First-principles data

MgZr3Co8 (space group R3m, rhombohedral), (11-20) facet by r2SCAN => γ_surf 2.3 J m-2
Cs2NaAsBr6 (space group Fm-3m, cubic), (331) facet by r2SCAN+rVV10 (remark: perhaps lowered by a distortion) => γ_surf 0.3 J m-2
MgNi5B2 (space group Immm, orthorhombic), (103) facet, spin polarization neglected by r2SCAN => γ_surf 1.9 J m-2
Sr3Pd2P3 (space group P-62m, hexagonal), (10-11) facet by r2SCAN => γ_surf 0.9 J m-2
ZrMo7 (space group P4/mmm), (102) surface by PBEsol => γ_surf 3.1 J m-2
Tl2SnTeSe4 (space group I4/mcm, tetragonal), (110) facet by r2SCAN+rVV10 => γ_surf 0.3 J m-2
layered perovskite Sr2RuO4 (space group I4/mmm, tetragonal), (001) facet by r2SCAN => γ_surf 0.8 J m-2
K2Mg2Si2O7 (space group P-31m, trigonal), (10-11) facet by r2SCAN => γ_surf 0.8 J m-2
CaNb2O6 (space group P21/c), (011) surface by r2SCAN => γ_surf 1.0 J m-2
CaCu4Al8 (space group I4/mmm, tetragonal), (101) facet by r2SCAN => γ_surf 1.2 J m-2
Sc4Ni3Ga (space group Im-3m), (110) surface, no spin by r2SCAN => γ_surf 1.4 J m-2
La2OSe2 (space group P21/c, monoclinic), (011) facet by r2SCAN+rVV10 => γ_surf 0.7 J m-2
Sr5Ti2N6 (space group C2/c, monoclinic), (110) facet by r2SCAN+rVV10 => γ_surf 1.1 J m-2
Na2CaP4O12 (space group P4/nbm), (201) surface by r2SCAN (remark: may be polar) => γ_surf 0.9 J m-2
CuNi2O4 (space group Fd-3m, cubic), (111) facet by r2SCAN => γ_surf 1.3 J m-2
Ca4RuO6 (space group R-3c), (10-11) surface by r2SCAN => γ_surf 1.2 J m-2
Cu2ZnSnTe2Se2 (space group P1, triclinic), (1-11) facet by r2SCAN (remark: may be polar) => γ_surf 0.4 J m-2
CuPt-ordered GaAlAs2 (space group R3m), (10-11) surface by r2SCAN+rVV10 (remark: may be polar) => γ_surf 1.1 J m-2
Mg2SnO4 (space group Cmc21, orthorhombic), (131) facet by r2SCAN => γ_surf 1.3 J m-2
HfNi2Si3 (space group I4/mmm, tetragonal), (001) facet, spin polarization neglected by r2SCAN => γ_surf 2.0 J m-2
MoBe3 (space group R-3m, rhombohedral), (10-11) facet by r2SCAN => γ_surf 3.1 J m-2
YAu (space group Cmcm, orthorhombic), (101) facet by r2SCAN => γ_surf 1.1 J m-2
K3AuSn4 (space group Pmmn), (120) surface by r2SCAN+rVV10 => γ_surf 0.3 J m-2
beta-Sr2SiO4 (space group P21/c, monoclinic), (010) facet by r2SCAN => γ_surf 0.9 J m-2